## TbNiAl<sub>2</sub> in Cmcm
r²SCAN results
temperature coefficient of resistivity at room temperature: 0.37 % per K
electrical resistivity at 77 K: 3.2 micro-ohm cm
lowest 8 nm nanowire resistivity among the three axes at room temperature: 24 micro-ohm cm
current-weighted MFP at room temperature: 8.4 nm
Drude scattering time τ at room temperature: 15 fs
electronic part of the thermal conductivity at room temperature derived from the electrical resistivity via the W–F law: 33 W/m·K

## Sc3Rh4In in R-3m
r²SCAN results
electron–phonon mass-enhancement parameter λ: 0.07
relative contribution of the three lowest phonon branches to λ: 23 %
T<sub>c</sub>: 0.00 K
T<sub>c</sub> (anisotropic): 0.00 K
γ (with electron-phonon mass enhancement): 3.6 mJ/(K² mol of formula units)
D(E<sub>F</sub>) including both spins: 0.18 per eV per atom

## Na<sub>2</sub>PdO<sub>3</sub> in C2/m
r²SCAN results
electron–LO-phonon coupling constant α<sub>e</sub>: 1.84
polaronic binding energy of a conduction electron: 93 meV
polaron mass for electrons: 2.2 m_0
mean polar LO phonon energy: 50 meV

## In<sub>2</sub>SeS<sub>2</sub> in I4<sub>1</sub>md, electron transport
r2SCAN + SOC results
maximum power factor divided by relaxation time at room temperature: 2.1 ×10¹⁰ W/(m K² s)
maximum power factor divided by relaxation time at 600 K: 5.7 ×10¹⁰ W/(m K² s)
maximum power factor divided by relaxation time at 900 K: 10 ×10¹⁰ W/(m K² s)